Calculated properties

With scalar-relativistic r2SCAN, we obtain for a pair of neutral Br and Sn atoms in vacuum (lowest electronic state found) an energy of the next electron configuration found above the lowest (0.3 Å apart) of 0.25 eV, an energy of the next electron configuration found above the lowest (0.35 Å apart) of 0.40 eV, an energy of the next electron configuration found above the lowest (0.45 Å apart) of 0.77 eV, an energy of the next electron configuration found above the lowest (0.5 Å apart) of 0.14 eV, an energy of the next electron configuration found above the lowest (0.6 Å apart) of 0.03 eV and an energy of the next electron configuration found above the lowest (0.7 Å apart) of 0.19 eV.
Calculations on the fourth intermediate in the aqueous cleavage of the Si-O bond of Si(NH2)2(OH)-OSiH3 (a cluster model of silicon oxynitride) by HF with H3O⁺ (3 further explicit waters, etchant at 1 mol/L, its parts already together, associative path; at this point: adduct) with ωB97M-V/SMD//B3LYP-D4 yield a Si-O Wiberg bond order (bond to the leaving group) of 0.52, an intrinsic atomic orbital charge on the central Si of 1.83 e, an intrinsic atomic orbital charge on the leaving O of -0.97 e and a Si-F Wiberg bond order (new bond) of 0.49.
Calculations on the reaction SiHCl3(g) → SiHCl2* + Cl* (dissociative adsorption; SiHCl2 goes to the Si atom and Cl to the Ga atom) at the two atoms of one dimer (bare Si and bare Ga) on otherwise H-covered Si(001) with a (2×1) reconstruction (2.36 nm² cell) with r2SCAN+rVV10 yield a length of the new Si-Si bond in the product of 2.33 Å and a length of the new Cl-Ga bond in the product of 2.18 Å.
Calculations on the reaction Mo(PhEt)2 → Mo(PhEt)* + PhEt* (Mo(PhEt)2 = bis(ethylbenzene)molybdenum) at a full inhibitor layer of butanethiol (bound by BuSH → C4H9S* + ½ H2; 5.9 per nm²) on pristine Mo(110) (1.54 nm² cell) with rev-vdW-DF2//r2SCAN+rVV10 (remark: not checked against measurements; a structure isn't fully relaxed; a surface atom is drawn up, over an unknown barrier; the top may be a constrained point on the way into the layer) yield a transition-state energy (relative to the separated reactants) of 8.95 eV and a shift of the transition-state energy by the inhibitor (inhibited less uninhibited surface, each at its best site) of 11.85 eV.
With PBEsol Born charges, we obtain for the cell's unreacted N-H bonds (10, held in place) around the step N-H* + Hf(NMe2)4 → N-Hf(NMe2)3* + HNMe2 on AlN(10-10), with one NH2 on each top Al and one H on each top N (0.9 nm² cell) (remark: not checked against measurements; rough, from few k-points) a summed infrared intensity of their stretches (before the step, field normal to the surface) of 138 km/mol.
Calculations on an O atom (bonded to C, and to Zn of the surface; accepting an H bond from O) of intact adsorbed hexafluoroacetylacetone (enol) on bare a-InGaZnO4 surface (coverage 0.86 per nm²) with r2SCAN ΔSCF on r2SCAN+rVV10 geometries (remark: not checked against measurements; one small patch, and a learned potential made the glass; at best metastable, as a reacted form is lower; a bond of the surface opens) yield a core-level O 1s binding-energy shift (relative to O bonded to C in gaseous Hhfac) of -0.88 eV, an initial-state part of the O 1s shift (relative to O bonded to C in gaseous Hhfac) of 0.19 eV and a final-state (screening) part of the O 1s shift (relative to O bonded to C in gaseous Hhfac) of -1.07 eV.
With DD-PBE0 on HSE06 geometries, we obtain for F on O's site next to P on Si's site in alpha-quartz SiO2 (P3221) (charge -1, spin 1/2, about C1 symmetry, nucleus: Si with 4 O at 1.59 to 1.63 Å, 4.38 Å from the atom with the most spin) (remark: this charge is never the stable one) a net spin on the atom (in its Voronoi cell) of 0.006 electrons.
Calculations on gaseous Mo(NtBu)2Me (name: bis(tert-butylimido)(methyl)molybdenum) with B2GP-PLYP-D3(BJ)//ωB97X-D3(BJ) (remark: not checked against measurements) yield a vertical ionization energy of 6.49 eV, an adiabatic ionization energy of 6.09 eV and a vertical electron affinity of 0.72 eV.